We ran B3LYP-D4/C-PCM on the cleavage of the Si-N bond in Si(NHSiH3)(OH)2-NHSiH3 (Si3N4 cluster model) by aqueous F⁻ in the presence of NH4⁺ (3 additional explicit water molecules, 1 M preassociated etchant, associative pathway) (remark: this method missed its lab check; ωB97M-V's Si-N barriers are far below those from measured etch rates) and found that its ΔG at 25 °C from the lower to the upper of the two points defining the ωB97M-V barrier is 58.5 kJ/mol. When initially bare Nb(110), after adsorbing 6.5 S per nm² (0.92 nm² cell) is calculated with r²SCAN+rVV10, the average Bader charge on added S atoms coordinated to 3 Nb is -0.96 e and the d_S-Nb (avg.), added S bound to 3 Nb is 2.465 Å. When interstitial O near the interface of amorphous Al2O3 on amorphous SiO2 (2.0 Å into the amorphous Al2O3 from interface 1, bonded to 3 Al at charge +2, bonded to 4 Al at charge -2) is calculated with DFT-HSE06 (remark: one site in one model; includes a wider rearrangement of the stack; the defect moves or rebonds away from this site; not converged with the cell's size; this method missed its lab check), the effective electron correlation energy, U_eff, of the defect in charge state +1 is 1.63 eV and the effective electron correlation energy, U_eff, of the defect in charge state 0 is 0.48 eV. When Ni on B's site in BN (space group F-43m) (net spin 3 μB at charge 0 and 2 μB at charge -1) is calculated with DFT-r2SCAN (remark: such values missed their lab check), the emission FWHM at 0 K for electron capture in charge state 0 is 0.49 eV and the free-to-bound emission linewidth at 0 K (hole capture in charge state -1) is 0.48 eV. We ran HSE06 ΔSCF on r²SCAN+rVV10 geometries on an F atom (bonded to Hf of the surface) of reacted F2 (split into 2 × F (on Hf)) on hydroxylated monoclinic HfO2(001), with 7.6 bridging OH per nm² (coverage 0.95 per nm²) (remark: not checked against measurements; other products may be lower) and found that its ΔBE(F 1s) vs. F bonded to F in F2(g) is -8.23 eV. When P substituting for the Si of a Si dangling bond with three N back-bonds near the interface of Si3N4 on the polar faces of GaN (5.1 Å inside the a-Si3N4 layer, measured from interface 2 with the N-face (000-1) of GaN) is calculated with DFT-HSE06 (remark: one site in one model), the total spin magnetization in charge state -2 is 0.00 μ_B, the distance from the P atom to its nearest bonded neighbor, N, in the -2 charge state is 1.736 Å and the Q(P) from IAO analysis, charge state -2 is 0.36 e. We ran harmonic transition-state theory on optB88-vdW//rev-vdW-DF2 on the reaction Al(CH3)2Cl* → Al(CH3)2* + Cl* on Al-terminated θ-CuAl2(001) precovered with 3.8 (Cp) per nm² (1.83 nm² surface supercell) (remark: the same calculation in rev-vdW-DF2 missed its lab check on clean surfaces' barriers; the barrier may be far too high, as the path may not begin at the reactant's lowest pose; the surface itself rearranges; the layer rearranges into a higher form than its reference, and a lower one may exist; the search may have missed a lower arrangement of the layer; any barrier to entering the layer is left out; only an estimate, as no saddle converged; may be too fast, as any rise to the separated fragments isn't counted) and found that its log10 of the probability of reaction per impinging gas molecule at 300 °C, provided the layer does not block it is -7.1. We ran optB88-vdW on rev-vdW-DF2 geometries on an ordered monolayer of the carboxylic acid C3H6O2 (R-COOH → RCOO* + H*, R = ethyl, H* on a surface anion) on clean GaN(10-10) surface (2.43 × 10¹⁴ molecules/cm², 2 per cell) (remark: this kind of calculation missed its lab check; such changes were mostly too negative) and found that its ΔWF upon coating (vacuum-level offset, band bending not included) is -1.37 eV. When an O atom (bonded to 1 In and 2 Ga; 2.80 Å from the defect) at interstitial H (charge -1; as a hydroxyl; nearest metals Zn at 2.4 Å, Zn at 2.4 Å, Ga at 2.6 Å, In at 2.7 Å and Ga at 3.0 Å) in amorphous phase of In-Ga-Zn-O with 1:3:6 cation stoichiometry is calculated with HSE06 on r²SCAN geometries (remark: such values missed their lab check; a learned potential made the glass; metals trap two of the electrons, and in HSE06 such forms are almost never as stable as charge +1; includes a lasting rearrangement of the glass), the ¹⁷O NMR quadrupolar coupling parameter C_Q is 5.38 MHz. When the reaction H2Se(g) → SeH* + H* (dissociative adsorption) at the two atoms of one dimer (bare Ge and bare Ge) on adsorbate-free Ge(001)-(2×1) (surface cell area 2.56 nm²) is calculated with HSE06-D3(BJ)//r²SCAN+rVV10 (remark: r2SCAN+rVV10 missed its lab check on barriers), the activation barrier relative to the adsorbed state is 0.26 eV, the apparent activation energy (TS relative to the separated reactants) is -0.69 eV and the reverse reaction barrier is 1.29 eV. When a C atom (bonded to 3 H and C; C-C 1.53 Å; one of 3 alike) of intact adsorbed Hf(NEtMe)4 on O-precovered Ru(0001) (0.25 ML, hcp sites, 2×2) (adsorbed at a surface density of 0.57 × 10¹⁴ per cm²) is calculated with r²SCAN+rVV10, the bond length d(C-H) is 1.09 Å and the height relative to the topmost heavy atom of the surface before adsorption is 5.0 Å. When the reaction 2 Ni(tmeda)Cl2(g) + 7 Al(C2H5)3(g) → Ni2Al3(s) + 4 Al(C2H5)2Cl(g) + 2 tmeda(g) + 13 C2H4(g) + 13/2 H2(g) (tmeda: tetramethylethylenediamine) is calculated with rev-vdW-DF2 (remark: this method missed its lab check, putting depositions too far uphill), the electronic energy change of the reaction, ΔE is 4.85 eV, the reaction free energy at 200 °C with each gas at 1 bar is -7.66 eV, the reaction free energy at 300 °C with each gas at 1 bar is -9.84 eV and the reaction free energy at 400 °C with each gas at 1 bar is -12.01 eV. We ran rev-vdW-DF2 on the sublimation Ti2(thd)2(OiPr)6(s) → Ti2(thd)2(OiPr)6(g) (ordered model of a disordered molecular crystal, space group P-1, Z = 1 (primitive cell), hypothetical packing from the Hf analogue) (remark: this method missed its lab check on differences between like compounds) and found that its zero-point contribution to ΔH_sub is -2.3 kJ/mol. We ran PBE0-D3(BJ) on r²SCAN+rVV10 geometries on the reaction Si-O + CH3OH → Si-OCH3 + H-O of one molecule with one Si-O bond in borophosphosilicate glass with three B and two P to 14 Si (modelled as Si28B6P4O75) (at one 1.66 Å bond picked for a low transition state, with the attacked Si bonded to 4 O, and the leaving O to 1 P and 1 Si at an angle of 123° to the bond) (remark: barely checked against measurements; the glass is a bond-switching model; other bonds change too; probably about 0.2 eV too low, to judge by coupled cluster on molecules; includes a lasting rearrangement of the glass; a higher saddle may lie on the way) and found that its transition-state energy relative to the gas-phase molecule and pristine glass is 0.11 eV. When an isolated slab with 6 metal-atom layers built from bulk ferroelectric Pca21 Hf0.5Zr0.5O2 in the (100) orientation (polar c axis, alternating Hf/Zr planes, 1 × (O → 2 Cl) per 26 Å² surface cell on each side) is calculated with r²SCAN on r²SCAN+rVV10 geometries (remark: not checked against measurements), the vacuum level difference between the polar faces (positive minus negative) is -0.55 eV. We ran r²SCAN+rVV10 on r²SCAN geometries on the recoil ejection of MoCl from the surface of Cl-doped ML MoS2, 8.6 nm⁻² of Cl on S sites (collective outward-normal kick to MoCl including bridging ligands, 3 Mo-S, 2 Mo-Cl and 2 Cl-Mo surface bonds, Mo 1.97 Å below the highest atom, 1.40 nm² cell, 0 K) (remark: not checked against measurements) and found that its energy to remove a neutral MoCl fragment to infinity without any relaxation is 9.47 eV. We ran rev-vdW-DF2 on Sc(Me-amd)3 adsorbed on Al/Sc-terminated Al3Sc(111) precovered with 3.4 C2H5 per nm² (2.03 nm² cell, Me-amd: N,N'-dimethylacetamidinate) and found that its net atoms-in-molecules (AIM) charge of the adsorbate is -0.54 e, its ΔΦ (after minus before adsorption) is -0.68 eV and its highest harmonic vibrational frequency of the adsorbate is 3084 cm⁻¹. We ran DFT-PBEsol on AlN:Ca,Zr (8.33 and 8.33 cat%, respectively), layered hexagonal structure with the layers fixed flat (wz (0001) in-plane lattice, ε∥ = -1%, 1 SQS, Al40Ca4Zr4N48) (remark: not checked against measurements) and found that its unit-cell edge length a is 3.181 Å and its c-axis length is 4.598 Å. We ran LAK on r²SCAN geometries on an O atom (bonded to 2 In and 1 Ga; 3.05 Å from the defect) at interstitial H (charge +1; as a hydroxyl; nearest metals In at 2.5 Å, Ga at 2.6 Å, In at 2.6 Å, Ga at 2.8 Å and In at 2.8 Å) in a-InGaO (In:Ga = 2:1) (remark: such values missed their lab check; a learned potential made the glass) and found that its ¹⁷O NMR quadrupolar coupling parameter C_Q is 4.39 MHz. When one CO2 molecule in amorphous GeS2 (at one cell's bottleneck, centred 1.87 Å from the nearest atom of the undisturbed glass, closest contact O to S 2.87 Å) is calculated with PBE0-D3(BJ) on r²SCAN+rVV10 geometries (remark: not checked against measurements; a learned potential made the glass), the overall permeation barrier along the optimal minimum-energy path (MEP) through the glass, referenced to the isolated gas species is 0.38 eV. We ran r²SCAN+rVV10 on a gain peak (mostly the O-H stretch of hydrogen-bonded OH bonded to Si) in the infrared difference spectrum (after less before, reacting groups only, field normal to the surface, 20 cm-1 line width) of the step O-H* + SiMe3Cl → O-SiMe3* + HCl on amorphous SiO2 with a surface OH density of 4.1 nm⁻² (1.5 nm² supercell) (remark: such values missed their lab check in r2SCAN+rVV10; one small patch, and a learned potential made the glass; the product may have lower forms) and found that its harmonic vibrational wavenumber ν̃ is 3586 cm⁻¹. When a Si atom (in Cl2Si; bonded to 2 Cl, and to 2 O of the surface) of reacted SiCl4 (split into Cl2Si (on O) and 2 × Cl (on Ga)) on beta-Ga2O3 (010) (clean surface) (adsorbed at a surface density of 0.73 × 10¹⁴ per cm²) is calculated with PBEsol ΔSCF on r²SCAN+rVV10 geometries (remark: its lab check passed, but had no case like this; the surface is metastable, as it has a lower form; other products may be lower), the BE(Si 2p3/2) relative to E_vac of the surface prior to adsorption (single-line experimental calibration) is 108.48 eV. We ran RPBE//rev-vdW-DF2 on the bond scission step AlCl3* → AlCl2* + Cl* on the Al/Rh-terminated (110) facet of RhAl decorated with Al adatoms at 15.8 nm⁻² (1.01 nm² surface supercell) (remark: the surface itself rearranges) and found that its reaction barrier measured from the adsorbed reactant is 0.11 eV and its transition-state energy relative to the gas-phase reactant is -1.00 eV. We ran PBEsol on rescaled r²SCAN geometries on an additional F atom in a-W64B20N16 (single model, transition state limiting the easiest long-range path, neighbours B (1.95 Å), W (2.01 Å), W (2.10 Å), ZPE not included) (remark: not checked against measurements; a site's energy may be too low, if the glass itself settled; a most stable site has a host atom moved to another place, and a lower one may have been missed; one hop may have a higher saddle; for H in metallic glasses such barriers are mostly above the measured ones; a learned potential made the glass) and found that its Ea for diffusion is 3.80 eV.